Computed values

| formula | symmetry | case | theory | remark | result |
|---|---|---|---|---|---|
| molybdenum disilicide | I4/mmm, tetragonal | C11b structure, [001] tension at a constant hydrostatic pressure of 4 GPa, other stress components relaxed, stress and strain relative to the hydrostatic state | r²SCAN | past the first instability in r2SCAN | volume change (at 12.5% tensile strain) 7.8 %; volume change (at 15% tensile strain) 9.4 %; volume change (at 17.5% tensile strain) 11.1 %; volume change (at 20% tensile strain) 12.7 %; volume change (at 22.5% tensile strain) 14.4 % |
| indium(III) arsenide | F-43m, cubic | [111] tensile deformation with full transverse and shear relaxation | r²SCAN | - | volume change (at 15% tensile strain) 10.4 %; volume change (at 16.4% tensile strain) 11.8 %; volume change (at 17.5% tensile strain) 12.8 %; volume change (at 18.8% tensile strain) 14.2 %; volume change (at 20% tensile strain) 15.6 % |
| hafnium dioxide | P2_1/c, monoclinic | baddeleyite type, a < b < c, β = 100°, shear plane (110), shear direction [001], all other σij = 0 | r²SCAN | past the peak, where the crystal may have given way | volume change (at 14% shear strain) 1.0 % |
| LiNbO3 | R3c | LiNbO3-type structure, in biaxial tension in (10-10), equal strains in the plane, free along its normal | r²SCAN | - | volume change (at 0.8% biaxial strain) 1.1 %; volume change (at 2% biaxial strain) 2.8 %; volume change (at 4% biaxial strain) 5.9 %; volume change (at 5% biaxial strain) 7.6 %; volume change (at 6% biaxial strain) 9.3 %; volume change (at 6.4% biaxial strain) 10.1 % |